DFT results

| Compound | System | Functional | Shortest Cl–Ga distance around Cl (×4) [Å] | Cl–Ga stretching force constant for the 4 nearest Ga neighbors [eV/Å²] |
|---|---|---|---|---|
| zinc blende GaP | Cl substituting for P (Cl_P), net charge +2 e | r2SCAN | 2.68 | -0.3 |